* NbPd14Au in No. 123, Mössbauer signal from 197Au nuclei: r²SCAN gold quadrupole splitting Δ 0.35 mm/s, zz component of the Au electric-field-gradient tensor in its principal axis system 3.26 ×10²¹ V/m², electric field gradient asymmetry η at the gold nucleus 0.00
* Cu2Au4Zn in No. 139: r²SCAN zz component of the Au electric-field-gradient tensor in its principal axis system 17.4 ×10²¹ V/m², electric field gradient asymmetry η at the gold nucleus 0.50
* Sc4IrAl in F-43m: r²SCAN zz component of the Ir electric-field-gradient tensor in its principal axis system 30.0 ×10²¹ V/m², electric field gradient asymmetry η at the iridium nucleus 0.00, size of the Ir NMR quadrupolar coupling CQ 592 MHz, maximum iridium nuclear quadrupole resonance (NQR) frequency 296 MHz
* Rb3HoSb2Te6 in No. 12: r2SCAN+rVV10 shifted to the HSE06 gap optical absorption coefficient for vertical transitions at a wavelength of 589 nm 11 per μm
* two-layer pseudowollastonite (CaSiO3) in C2/c, interstitial O: r2SCAN with HSE06 band edges transition level ε(+2/+1) measured from the VBM 0.42 eV
* ordered FeSe0.5S0.5 in No. 99: HSE06 theoretical Eg^dir 2.08 eV
* PbI2/BiTeCl heterobilayer: HSE06 with a spin-orbit shift theoretical band gap Eg of BiTeCl 1.337 eV, theoretical band gap Eg of PbI2 2.450 eV
* La4IrSn8 in Pmm2: r²SCAN zz component of the Ir electric-field-gradient tensor in its principal axis system 2.44 ×10²¹ V/m², electric field gradient asymmetry η at the iridium nucleus 0.80, size of the Ir NMR quadrupolar coupling CQ 48.2 MHz, maximum iridium nuclear quadrupole resonance (NQR) frequency 26.5 MHz
* ordered Bi2Se2.5S0.5 in No. 12, p-type carriers: HSE06 + spin-orbit coupling thermoelectric power (TEP) at 900 K with doping of 1e+20 per cubic centimetre -2 uV/K
* CdBeTe2 in No. 31: HSE06 + spin-orbit coupling intrinsic a-axis conductivity normalised by the relaxation time τ at 900 K 1.3e-05 ×10¹⁸ per Ω m s, intrinsic σ/τ along b at 900 K 1.2e-05 ×10¹⁸ per Ω m s, σcc/τ at zero doping and T = 900 K 4.9e-06 ×10¹⁸ per Ω m s
* EuPd2Pt3 in No. 191: r²SCAN zz component of the Pt electric-field-gradient tensor in its principal axis system -14.3 ×10²¹ V/m², electric field gradient asymmetry η at the platinum nucleus 0.78
* AgPuBr6 in No. 12: r2SCAN+rVV10 abs(m_spin) on Ag (SOC) 0.27 μ_B
* KGdTeSe in No. 160: r2SCAN + spin-orbit coupling magnetic anisotropy energy density 0.23 MJ/m³, MAE 0.18 meV per magnetic atom
* Ag2MgSnSe4 in No. 82: GW (G₀W₀@r2SCAN) theoretical band gap 1.59 eV
* GaRhS3 in No. 62: r2SCAN + spin-orbit coupling thermoelectric power of the undoped crystal at 900 K -3 uV/K
* Pd2IrTe4 in No. 12: r²SCAN zz component of the Ir electric-field-gradient tensor in its principal axis system -3.39 ×10²¹ V/m², electric field gradient asymmetry η at the iridium nucleus 0.61